Simulation summary

With r2SCAN+SOC, we obtain for V6PtAl in Pm-3 a formation energy of -0.4 eV/atom.
Calculations on rhombohedral BaLiCuSi in R3m, #160 with DFT (PBEsol) yield an elastic constant C13 of 22.15 GPa, an elastic constant C33 of 68.64 GPa, an elastic constant C44 of 10.53 GPa, a ħω_p (directional average) of 3.456 eV, a basal-plane Drude plasma energy ħω_p of 3.901 eV and an unscreened plasma frequency along c of 2.326 eV.
With DFT-LDA, we obtain for SnGeSi in C2/m (-2.4% biaxial strain in the (100) plane, other dimensions held) a density of states within about 0.2 eV of the Fermi energy of 0.028 states/eV per atom, an energy difference ΔE with respect to the unstrained lattice of 15.63 meV/atom and an average in-plane stress (tensile positive) of -4.499 GPa.
Calculations on LaPdSn in P-62m (+3% uniaxial strain along [11-20]) with r2SCAN meta-GGA (remark: without LO-TO splitting) yield a highest optical phonon frequency at Γ of 166 cm^-1.
Calculations on cubic Li4Cl3Br in Pm-3m, #221 (+2.4% biaxial strain in the (001) plane) with HSE06 hybrid DFT (remark: without LO-TO splitting) yield a highest optical phonon frequency at Γ of 319 cm^-1.
Calculations on tetragonal Mg2CuAlSe4 in I-42m, #121 (-1.5% biaxial strain in the (100) plane) with HSE06 hybrid DFT yield a calculated band gap Eg of 2.7 eV.
With DSH, we obtain for orthorhombic BaSr3SbBr5 in Imm2, #44 (-1.6% biaxial strain in the (010) plane) a calculated direct gap Eg,dir of 2.828 eV.
Calculations on rhombohedral Ga4AlP2Bi3 in R3m, #160 with DFT-LDA yield a density of states within about 0.2 eV of the Fermi energy of 0.090 states/eV per atom.